Simulation summary

Within r²SCAN+rVV10 shifted to the HSE06 gap, ZrPaI6 in P-31m, no. 162 is found to have a refractive index at 589 nm (across c) of 2.30 and a refractive index at 589 nm (along c) of 5.25.
Within r²SCAN shifted to the HSE06 gap+SOC, Li4HI5 in Cm, no. 8 is found to have a refractive index at 589 nm (along b) of 1.82, a refractive index at 589 nm (at 42° from a) of 1.84 and a refractive index at 589 nm (at 46° from c) of 1.92.
LiCmTi2O6 in Pmc21, no. 26 was studied in r²SCAN shifted to the HSE06 gap, where its refractive index at 589 nm (along a) equals 2.24, its refractive index at 589 nm (along b) equals 2.29 and its refractive index at 589 nm (along c) equals 2.21.
Mn2SmO5 mullite was studied in r²SCAN+U shifted to the HSE06 gap, where its refractive index at 589 nm (along a) equals 2.24, its refractive index at 589 nm (along b) equals 2.40 and its refractive index at 589 nm (along c) equals 2.42.
Within r²SCAN+U shifted to the HSE06 gap, Ba4Fe3MoO12 in P4/mmm is found to have a refractive index at 589 nm (across c) of 2.28 and a refractive index at 589 nm (along c) of 2.60.
C18H8B2N4O4 in P-1 was studied in r²SCAN+rVV10 shifted to the HSE06 gap, where its refractive index at 589 nm (at 14° from c) equals 0.92, its refractive index at 589 nm (at 35° from a) equals 1.95 and its refractive index at 589 nm (at 50° from b) equals 2.05.
Within r²SCAN+rVV10 shifted to the HSE06 gap, SnNaSbTe3 in P3m1, no. 156 is found to have a refractive index at 589 nm (across c) of 5.85 and a refractive index at 589 nm (along c) of 5.70.
Within r²SCAN+rVV10 shifted to the HSE06 gap, RbPrSe2 in R-3m is found to have a refractive index at 589 nm (across c) of 2.48 and a refractive index at 589 nm (along c) of 2.31.
BaBi6O20As4 in P-1, no. 2 was studied in r²SCAN shifted to the HSE06 gap+SOC, where its refractive index at 589 nm (at 23° from b) equals 2.14, its refractive index at 589 nm (at 56° from c) equals 2.17 and its refractive index at 589 nm (at 42° from a) equals 2.20.
Within r²SCAN+U shifted to the HSE06 gap, RbVH2P2O6 in Cmc21, no. 36 is found to have a refractive index at 589 nm (along a) of 1.71, a refractive index at 589 nm (along b) of 1.68 and a refractive index at 589 nm (along c) of 1.62.
Within r²SCAN+rVV10 shifted to the HSE06 gap, TbCe2Rb3S6 in C2/m, no. 12 is found to have a refractive index at 589 nm (perpendicular to the ab plane) of 1.98, a refractive index at 589 nm (along b) of 2.09 and a refractive index at 589 nm (along a) of 2.09.
Cd2BaK2H8 in R-3m, no. 166 was studied in r²SCAN shifted to the HSE06 gap, where its refractive index at 589 nm (across c) equals 1.95 and its refractive index at 589 nm (along c) equals 1.91.
Within r²SCAN shifted to the HSE06 gap+SOC, Cs2TlYBr6 in P21/c is found to have a refractive index at 589 nm (at 11° from a) of 1.87, a refractive index at 589 nm (at 44° from c) of 1.88 and a refractive index at 589 nm (along b) of 1.89.
Al2GaInBr8 in P-3m1, no. 164 was studied in r²SCAN+rVV10 shifted to the HSE06 gap, where its refractive index at 589 nm (across c) equals 1.86 and its refractive index at 589 nm (along c) equals 1.94.
Within r²SCAN+rVV10 shifted to the HSE06 gap, Sr2GeSe4 in P21/m, no. 11 is found to have a refractive index at 589 nm (nearly perpendicular to the bc plane) of 2.52, a refractive index at 589 nm (at 8° from c) of 2.56 and a refractive index at 589 nm (along b) of 2.59.
TlNaF4 in P3121, no. 152 was studied in r²SCAN shifted to the HSE06 gap, where its refractive index at 589 nm (across c) equals 1.63 and its refractive index at 589 nm (along c) equals 1.60.
Within r²SCAN+rVV10 shifted to the HSE06 gap, CdPoI in C2/m, no. 12 is found to have a refractive index at 589 nm (at 40° from c) of 2.78, a refractive index at 589 nm (along b) of 2.88 and a refractive index at 589 nm (at 45° from a) of 3.52.
CmBrCl2 in Pm, no. 6 was studied in r²SCAN+rVV10 shifted to the HSE06 gap, where its refractive index at 589 nm (at 29° from a) equals 2.00, its refractive index at 589 nm (at 57° from c) equals 2.01 and its refractive index at 589 nm (along b) equals 2.05.
Within r²SCAN shifted to the HSE06 gap, InSe2O5F in C2221, no. 20 is found to have a refractive index at 589 nm (along a) of 1.86, a refractive index at 589 nm (along b) of 1.88 and a refractive index at 589 nm (along c) of 1.90.
Within r²SCAN+rVV10 shifted to the HSE06 gap, Li4IBrCl2 in Pmn21, no. 31 is found to have a refractive index at 589 nm (along a) of 1.71, a refractive index at 589 nm (along b) of 1.72 and a refractive index at 589 nm (along c) of 1.72.
Within r²SCAN+rVV10 shifted to the HSE06 gap, BiPr3Cs4S8 in R-3m, no. 166 is found to have a refractive index at 589 nm (across c) of 2.47 and a refractive index at 589 nm (along c) of 2.32.
Within r²SCAN shifted to the HSE06 gap+SOC, BiInS3 in Pnma is found to have a refractive index at 589 nm (along a) of 3.41, a refractive index at 589 nm (along b) of 3.65 and a refractive index at 589 nm (along c) of 3.86.
C20H22F4I2N4O2 in P-1, no. 2 was studied in r²SCAN+rVV10 shifted to the HSE06 gap, where its refractive index at 589 nm (at 50° from a) equals 1.61, its refractive index at 589 nm (at 40° from a) equals 1.83 and its refractive index at 589 nm (at 46° from c) equals 1.97.
Within r²SCAN+rVV10 shifted to the HSE06 gap, RbTl3I4 in Cmmm is found to have a refractive index at 589 nm (along a) of 2.32, a refractive index at 589 nm (along b) of 2.33 and a refractive index at 589 nm (along c) of 2.33.
UGeMoO6 in P42nm, no. 102 was studied in r²SCAN+U shifted to the HSE06 gap, where its refractive index at 589 nm (across c) equals 2.37 and its refractive index at 589 nm (along c) equals 2.55.
La3BiO7 in Cmcm was studied in r²SCAN shifted to the HSE06 gap, where its refractive index at 589 nm (along a) equals 2.16, its refractive index at 589 nm (along b) equals 2.13 and its refractive index at 589 nm (along c) equals 2.16.
AlAs3O9 in Cc, no. 9 was studied in r²SCAN shifted to the HSE06 gap, where its refractive index at 589 nm (along b) equals 1.72, its refractive index at 589 nm (at 59° from a) equals 1.74 and its refractive index at 589 nm (at 22° from c) equals 1.75.
Within r²SCAN+rVV10 shifted to the HSE06 gap, RhAuF6 in C2/m, no. 12 is found to have a refractive index at 589 nm (at 45° from a) of 0.15, a refractive index at 589 nm (at 39° from c) of 0.43 and a refractive index at 589 nm (along b) of 1.91.
Within r²SCAN+rVV10 shifted to the HSE06 gap, InCl3 in R-3 is found to have a refractive index at 589 nm (across c) of 1.87 and a refractive index at 589 nm (along c) of 1.85.
Within r²SCAN+rVV10 shifted to the HSE06 gap, PaNiHgSe3 in P-1, no. 2 is found to have a refractive index at 589 nm (at 19° from b) of 2.77, a refractive index at 589 nm (at 32° from c) of 2.91 and a refractive index at 589 nm (at 36° from a) of 3.35.
Within r²SCAN+rVV10 shifted to the HSE06 gap, AuTlH2Cl8 in P-1, no. 2 is found to have a refractive index at 589 nm (at 25° from b) of 1.80, a refractive index at 589 nm (at 43° from a) of 2.03 and a refractive index at 589 nm (at 28° from c) of 2.17.
Within r²SCAN+rVV10 shifted to the HSE06 gap, Tl2NaKI4 in P2/m, no. 10 is found to have a refractive index at 589 nm (along b) of 2.15, a refractive index at 589 nm (along a) of 2.15 and a refractive index at 589 nm (perpendicular to the ab plane) of 2.19.